compound & space group & method & magnetic moment [μB/atom] \\
\hline
LuCdCCl & P-3m1 & r2SCAN+D4 & 0.0 \\